## α-Al2O3 (R-3c), Nb on Al's site, charge -1, spin 3/2, about C3 symmetry, nucleus: Al with 6 O at 1.87 to 1.98 Å, 2.68 Å from the atom with the most spin
HSE06 results
remark: the isotropic part lacks core polarization
smallest-magnitude principal value of the ²⁷Al hyperfine tensor: -1.42 MHz
intermediate-magnitude principal component of A(²⁷Al): -4.51 MHz
largest-magnitude principal component of A(²⁷Al): -4.51 MHz